First-principles data

compound, symmetry, system, method, remark, result
SnZnSSe, R3m, "sheet, 2 layers", DFT (LDA), doubtful, ionization energy 5.47 eV
SbTeBr, "C2/m, No. 12", "neutral Te vacancy, pure-element reservoirs, 36-atom supercell", rVV10, -, E_f 1.28 eV
(1 1 0)-oriented Rh8Al surface, "I4/mmm, No. 139", film 5.7 angstroms in thickness, DFT-r2SCAN, -, DOS within ~0.2 eV of E_F 1.380 states/eV per atom
(0 0 1)-oriented Sr3Zn3Ga surface, "P-1, No. 2", film 14.6 angstroms in thickness, MS0, -, DOS within ~0.2 eV of E_F 0.677 states/eV per atom